Simulation summary

We ran r2SCAN on F4Na4NiO [P4/nmm] and found that its ρ is 3.58 g/cm³, its E_compound − E_competing phases is 62 meV per atom and its crystal binding energy relative to isolated atoms is 4.06 eV per atom.